First-principles data

compound	theory	remark	Nb vacancy formation energy [eV]	E^f_SIA (Nb) [eV]
Nb self-diffusion in bulk bcc Nb	RPBE	the same calculation in r2SCAN missed its lab check	2.64	3.93